DFT results

rVV10 run on 2H-chromium disulfide, sheared by +3.6% between the [11-20] and [0001] axes finished: wavenumber of the lowest-lying optical phonon at the Brillouin zone centre (negative if imaginary) = 20.38 cm^-1
r²SCAN run on LuPt in Cmcm finished: wavenumber of the lowest-lying optical phonon at the Brillouin zone centre (negative if imaginary) = 77.80 cm^-1, λ_e-ph = 0.353, electron mean free path (EMFP) at 300 K = 8.310 nm
r2SCAN+D3(BJ) run on SnCl3 in C2/m, at p = 8 GPa (remark: doubtful: the cells may differ in a second way, such as a distortion that only some of them made, so their differences needn't come from the stated change) finished: wavenumber of the lowest-lying optical phonon at the Brillouin zone centre (negative if imaginary) = -34.14 cm^-1
GGA-PBEsol run on TaCr2N in Cmmm finished: wavenumber of the lowest-lying optical phonon at the Brillouin zone centre (negative if imaginary) = 152.5 cm^-1
HSE run on ceria (cerium dioxide), biaxially strained by +1.5% in the (111) plane finished: wavenumber of the lowest-lying optical phonon at the Brillouin zone centre (negative if imaginary) = 255.3 cm^-1
CHGNet 0.3.0 (machine-learned potential) run on Na3MnH6 in R-3, -1.2% biaxial strain in the (11-20) plane finished: wavenumber of the lowest-lying optical phonon at the Brillouin zone centre (negative if imaginary) = 20.51 cm^-1
HSE run on Al6TeO12 in R-3 finished: wavenumber of the lowest-lying optical phonon at the Brillouin zone centre (negative if imaginary) = 240.3 cm^-1
GGA-PBEsol run on ordered Rb0.5Cs0.5IS3 in Pm finished: wavenumber of the lowest-lying optical phonon at the Brillouin zone centre (negative if imaginary) = 30.99 cm^-1
r2SCAN+D3(BJ)-ATM run on CsInRuH6 in P312 finished: wavenumber of the lowest-lying optical phonon at the Brillouin zone centre (negative if imaginary) = 37.25 cm^-1, average ε_∞ = 4.236, direction-averaged n(0) = 2.058, n_e − n_o = -0.356
PET-OMat-S (machine-learned potential) run on ordered Mg0.25Cd0.25Zn0.5Se in Pmm2 finished: wavenumber of the lowest-lying optical phonon at the Brillouin zone centre (negative if imaginary) = 42.97 cm^-1, lattice thermal conductivity (κ_xx + κ_yy + κ_zz)/3 at 300 K = 6.356 W/mK, directionally averaged lattice thermal conductivity at 300 K without isotope scattering = 6.563 W/mK
rev-vdW-DF2 run on Sb2S2Se in R-3m finished: wavenumber of the lowest-lying optical phonon at the Brillouin zone centre (negative if imaginary) = 57.08 cm^-1
PET-OMat-S (machine-learned potential) run on ordered Ga0.6Al0.4As0.8Sb0.2 in R3m finished: wavenumber of the lowest-lying optical phonon at the Brillouin zone centre (negative if imaginary) = 39.20 cm^-1
HSE run on La2Ge2Se in R-3m finished: wavenumber of the lowest-lying optical phonon at the Brillouin zone centre (negative if imaginary) = 88.16 cm^-1
GGA-PBEsol run on BaNiF6 in R-3m, +2% uniaxial strain along [1-100] finished: wavenumber of the lowest-lying optical phonon at the Brillouin zone centre (negative if imaginary) = -27.63 cm^-1, average ε_∞ = 3.151, direction-averaged n(0) = 1.775
PET-OMat-S (machine-learned potential) run on B19 TiPt in Pmma, +1.12% shear strain between [100] and [010] finished: wavenumber of the lowest-lying optical phonon at the Brillouin zone centre (negative if imaginary) = 66.30 cm^-1
HSE run on BaNi2P2 in I4/mmm, biaxially strained by +3.6% in the (001) plane finished: wavenumber of the lowest-lying optical phonon at the Brillouin zone centre (negative if imaginary) = -76.95 cm^-1